Computed values

magnesium cadmium tungsten oxide (Mg3CdWO6) in R3m, no. 160; DFT-LDA; density of states within about 0.4 eV of the Fermi level 0.406 states/eV per atom
LiYbAu2P2 in P-3m1; BEEF-vdW; volume 18.4 Å³ per atom